Simulation summary

| compound | symmetry | case | method | remark | result |
|---|---|---|---|---|---|
| Y5ScN6 | C2/m | In substituting for Y (site 3 of 3), 1 in 15 | hybrid DFT (HSE06) | doubtful: it includes the strain energy of another functional's geometry | energy of substitution 4.28 eV |
| Zn2RhIr2Y3Mg | Amm2 | - | DFT (r2SCAN) | - | electronic DOS in a window of about ±0.4 eV centered on the Fermi energy 0.473 states/eV per atom |
| ordered Sn0.2Ge0.8Se0.8Te0.2 | R3m | (11-20) slab, 8.0 Å thin film | DFT (PBEsol) | - | E_vac − E_CBM 4.16 eV |
| GaFe5 | Cmmm | (100) slab, 3.9 Å thin film | DFT (r2SCAN) | - | mean nearest-neighbour distance 2.430 Å; slab thickness d between the centres of the outermost atoms 2.392 Å; shortest interatomic distance 2.383 Å |
| Sr2AsCl | R-3m | (11-20) surface, 11.1 Å film | DFT (r2SCAN) | - | mean nearest-neighbour distance 3.007 Å; slab thickness d between the centres of the outermost atoms 9.209 Å; shortest interatomic distance 2.967 Å |
| Zr5BN4 | I4/m | - | DFT (r2SCAN) | - | volume 12.6 A^3/atom |
| Cd8O2SeS5 | Pm | - | DFT (PBEsol) | - | theoretical bandgap 0.58 eV |
| HgSnS2 | P-3m1 | (11-20) slab, 9.1 Å thin film | TM | - | E_vac − E_CBM 4.56 eV |
| Ca2Pt2Ge | Fdd2 | neutral Pt vacancy, 30-atom cell | DFT (r2SCAN) | - | mean outward displacement of first-shell atoms from the defect site 0.004 Å; maximum change in position of a host atom 0.110 Å |
| Pb2SrI2Br4 | Pm | - | r²SCAN+rVV10 | - | direction-averaged hole mass m_h (harmonic mean) 2.292 m0; shear modulus (VRH average) 6.69 GPa; polycrystalline Young's modulus (Hill) 17.37 GPa; largest normal-mode wavenumber at the simulation cell's Brillouin-zone center 167.4 1/cm; SrPb2Br6–SrPb2I6 mixing energy (R-3m endmembers as reference) 13.85 meV/atom; Poisson's ratio (Hill) 0.298 |
| MgBaAsF | P4/nmm | (100) slab, 13.1 Å thin film | DFT (LDA) | doubtful: it includes the strain energy of another functional's geometry | surface energy 0.83 J/m² |
| infinite-layer CuCaO2 | - | Ta on the Ca site, substitution level 1/8 | DFT (r2SCAN) | doubtful: the result may have an error that comes from the set-up or the analysis | doped-site bond distance d_avg, averaged over the 8 nearest neighbours 2.197 Å |
| VMnCsCl6 | P312 | neutral H in an interstitial position, 27-atom simulation cell, with respect to the elemental phases | DFT (PBEsol) | - | E_f 0.88 eV |
| Zr4AsSe3S2 | C2/m | - | HSE12s | - | theoretical bandgap 0.00 eV |
| ordered In0.5Ga1.5NAs | R3m | Si on the N site (next to 3 Ga and 1 In), substitution level 1/8 | SCAN+rVV10 | - | theoretical HOMO-LUMO gap 0.000 eV |
| BiNiLa | F-43m | (110) slab, 4.7 Å thin film | DFT (PBEsol) | - | theoretical direct gap E_g,dir 0.588 eV |
| TiInAgCu2Se4 | P-42m | - | hybrid DFT (HSE06) | - | volume 26.0 A^3/atom |
| CoHf2Si2 | C2/m | Ge on the Si site (next to 3 Co, 5 Hf and 1 Si), substitution level 1/12 | DFT (r2SCAN) | - | lattice parameter along the a axis 9.766 Å; b-axis length 3.859 Å; lattice parameter c 9.325 Å; doped-site bond distance d_avg, averaged over the 9 nearest neighbours 2.611 Å; atomic volume change ΔΩ/Ω_0 0.533 % |
| KRbGeF6 | P3m1 | - | DFT (PBEsol) | - | shear modulus (VRH average) 12.27 GPa; polycrystalline Young's modulus (Hill) 31.82 GPa; largest normal-mode wavenumber at the simulation cell's Brillouin-zone center 578.5 1/cm; K2GeF6–Rb2GeF6 mixing energy (P-3m1 endmembers as reference) 3.001 meV/atom; Poisson's ratio (Hill) 0.296 |
| Ag3Pt | P-6m2 | Mg on the Ag site (next to 12 Ag), 8.33% Mg doping | DFT (r2SCAN) | - | electronic DOS in a window of about ±0.4 eV centered on the Fermi energy 0.379 states/eV per atom |
| Al3Ti4 | P63/m | - | DFT (LDA) | doubtful: it includes the strain energy of another functional's geometry | ΔH_f -0.33 eV per atom |
| NbGaSrO5 | C2/c | - | hybrid DFT (HSE06) | - | mean Nb–neighbor distance (6 nearest neighbors) 1.974 Å |
| AlGeTe3 | P-31m | - | r²SCAN-L | doubtful | conduction-band effective mass 0.32 m0 |
| HfTiS2Se2 | Pm | neutral S vacancy (next to 1 Hf and 2 Ti), 24-atom cell | r²SCAN+D3(BJ) | - | mean outward displacement of first-shell atoms from the defect site 0.376 Å; maximum change in position of a host atom 0.398 Å |